* Ta2LiNaO6 in Cmmm, orthorhombic: DFT (PBE) formation energy -2.65 eV/atom
* Ir8HfSc3 in R3m, rhombohedral: PET-OMat-S (machine-learned potential) formation energy -0.73 eV/atom
* SnHfSe2Te2, sheet: AM05 formation energy -0.63 eV/atom
* Cr3Mo3Ge2 in R32, rhombohedral: DFT (r2SCAN) formation energy 0.01 eV/atom
* ZrSi5C2Ge4 in Cm, monoclinic: rSCAN (remark: doubtful: it includes the strain energy of another functional's geometry) formation energy 0.11 eV/atom
* B1 ZnO: r2SCAN+D3(BJ) formation energy -1.55 eV/atom [measured: ZnO (zincite, P63mc): formation enthalpy = -348.3 kJ/mol (298 K)]
* CaBe2Ge2-type Pd2SrSb2: PET-MAD-S 1.6 (machine-learned potential) formation energy -0.83 eV/atom
* L12 Cu3Fe: DFT (PBE) (remark: not the ground state) formation energy 0.22 eV/atom
* TaSiC2 in P3m1, P3m1 order with 12% unlike pairs: DFT (PBE) formation energy -0.06 eV/atom
* CoEuGe2 in Immm, orthorhombic: PBE+U formation energy -0.38 eV/atom
* ordered Hf0.25Zr0.75Se2 in P1, triclinic: DFT (PBE) (remark: doubtful: it includes the strain energy of another functional's geometry) formation energy -1.24 eV/atom
* Pb2Cs2Cl3Br3 in Cm, monoclinic: DFT (LDA) formation energy -1.58 eV/atom
* Pd3Rb2Te4 in Fddd, orthorhombic: DFT (PBEsol) formation energy -0.61 eV/atom
* CrCoY2O6 in P21/c, monoclinic: PBE+U formation energy -2.93 eV/atom
* ReTiSnTe6 in Cm, monoclinic: revPBE (remark: doubtful: it includes the strain energy of another functional's geometry) formation energy -0.23 eV/atom
* orthorhombic CoP: MACE-MPA-0 (machine-learned potential) formation energy -0.60 eV/atom [measured: formation enthalpy = -30 kcal/mol (orthorhombic, 298 K)]
* VSiCSn in Pmm2: DFT (LDA) (remark: not the ground state; doubtful: it includes the strain energy of another functional's geometry) formation energy 0.65 eV/atom
* Cu3Cl2Br in I4/mmm: DFT (PBE) formation energy -0.20 eV/atom
* LiCd2Ge in F-43m, cubic: DFT (r2SCAN) formation energy -0.03 eV/atom
* Cr3W4 in C2/m, monoclinic: DFT (PBE) (remark: doubtful: it includes the strain energy of another functional's geometry) formation energy 0.14 eV/atom
* ZrSiC2 in P3m1, trigonal, P3m1 order with 38% unlike pairs: WC (remark: doubtful: it includes the strain energy of another functional's geometry) formation energy -0.04 eV/atom
* Ti2Zr3Hf3O16 in C2, monoclinic: DFT (PBEsol) (remark: doubtful: it includes the strain energy of another functional's geometry) formation energy -3.47 eV/atom
* RuPd2NiGe4 in Pm: DFT (PBE) formation energy -0.30 eV/atom
* Bi2Sb4Se2Te7 in Cm: PET-MAD-S 1.6+D3(BJ) (machine-learned potential) formation energy -0.22 eV/atom
* Pb4C3Ge in R3m: r2SCAN+rVV10 formation energy 1.20 eV/atom
* Ga2OTeI2 in Pmm2, orthorhombic: rev-vdW-DF2 formation energy -0.65 eV/atom
* beta-InSe in P63/mmc: r2SCAN+D3(BJ) (remark: doubtful: it includes the strain energy of another functional's geometry) formation energy -0.67 eV/atom [measured: InSe (phase not stated): formation enthalpy = -118 kJ/mol (powder, 298.15 K, uncertainty 13 kJ/mol, auxiliary data not documented, oxygen combustion calorimetry)]
* ZnMgRb2H6 in Fm-3m, cubic: DFT (PBE) (remark: doubtful: it includes the strain energy of another functional's geometry) formation energy -0.10 eV/atom
* NaAuSe in P63/mmc: PET-MAD-S 1.6 (machine-learned potential) formation energy -0.65 eV/atom
* RuNb3O8 in Immm: DFT (r2SCAN) formation energy -2.52 eV/atom
* Ru4Mn in R-3m, rhombohedral: DFT (PBEsol) formation energy 0.12 eV/atom
* HfMgO3 in P4mm, tetragonal: DFT (LDA) formation energy -3.24 eV/atom